Q: What does r²SCAN+rVV10 give for PdPtSe4 in C2/m?
A: The C11 is 64.7 GPa, the C12 is 58.7 GPa, the C13 is 35.8 GPa, the C22 is 170 GPa, the C23 is 35.4 GPa and the C33 is 148 GPa.